First-principles data

r2SCAN+D3(BJ) predicts that trigonal Se (space group P3121) (+1% uniaxial strain along [0001]) has a strain averaged over the two transverse directions of -0.702 %.